DFT results

HISS run on V_O with 2 added H near the a-HfO2/a-SiO2 interface, depth in a-HfO2 = 2.0 Å, relative to interface 1 (remark: one site in one model; a metastable level in HSE06; the same calculation in HSE06 missed its lab check) finished: transition level above valence band of amorphous HfO2 (+2/+1) = 5.58 eV, transition level above valence band of amorphous HfO2 (+1/0) = 2.99 eV